Calculated properties

(11-20) ordered In0.5Ga0.25Al0.25Sb surface (R3m, rhombohedral), 6.8-Å-thick slab
functional: DFT (PBE)
mean nearest-neighbour distance: 2.753 Å
slab thickness between the outermost nuclei: 5.303 Å
shortest interatomic distance: 2.669 Å

hexagonal GST124, freestanding sheet, 2 layers thick
functional: rev-vdW-DF2
mean nearest-neighbour distance: 3.001 Å
thickness excluding van der Waals radii: 24.59 Å
mean spacing of neighbouring layers: 13.72 Å